Calculated properties

mBJ predicts that hexagonal BaMgPH (space group P63mc) has a computed bandgap energy of 2.06 eV.

LDA predicts that Mg3Cd2O5 (space group I4/mmm) (remark: doubtful: it includes the strain energy of another functional's geometry) has a formation enthalpy of -2.45 eV atom⁻¹.